First-principles data

Calculations on MnCo2Al4 (R-3m, no. 166) with DFT-PBEsol yield a largest spin polarisation along any direction of a current that phonons alone scatter of 0.00 %, a size of the mean spin polarisation of a current that phonons alone scatter of 0.00 % and a phonon-limited resistivity at 300 K along the best direction of 10.93 μΩ cm.
With DFT-PBEsol, we obtain for Nb2Fe3Al (P63/mmc, no. 194) a largest spin polarisation along any direction of a current that phonons alone scatter of 0.00 %, a size of the mean spin polarisation of a current that phonons alone scatter of 0.00 % and a phonon-limited resistivity at 300 K along the best direction of 130.84 μΩ cm.
With DFT-PBEsol, we obtain for Mn2Ga2Ge (C2/m, no. 12) a largest spin polarisation along any direction of a current that phonons alone scatter of 0.00 %, a size of the mean spin polarisation of a current that phonons alone scatter of 0.00 % and a phonon-limited resistivity at 300 K along the best direction of 33.35 μΩ cm.
Calculations on GdIn3 (Pm-3m, no. 221) with DFT-PBEsol yield a largest spin polarisation along any direction of a current that phonons alone scatter of 0.00 %, a size of the mean spin polarisation of a current that phonons alone scatter of 0.00 % and a phonon-limited resistivity at 300 K along the best direction of 13.75 μΩ cm.
With DFT-PBEsol, we obtain for Mn2RhGe3 (Cmmm, no. 65) a largest spin polarisation along any direction of a current that phonons alone scatter of 0.00 %, a size of the mean spin polarisation of a current that phonons alone scatter of 0.00 % and a phonon-limited resistivity at 300 K along the best direction of 24.32 μΩ cm.
With DFT-PBEsol, we obtain for MnGa2 (P4/mmm) a largest spin polarisation along any direction of a current that phonons alone scatter of 0.00 %, a size of the mean spin polarisation of a current that phonons alone scatter of 0.00 % and a phonon-limited resistivity at 300 K along the best direction of 25.33 μΩ cm.
With DFT-PBEsol, we obtain for NbMnB3 (Cmcm, no. 63) a largest spin polarisation along any direction of a current that phonons alone scatter of 0.00 %, a size of the mean spin polarisation of a current that phonons alone scatter of 0.00 % and a phonon-limited resistivity at 300 K along the best direction of 12.11 μΩ cm.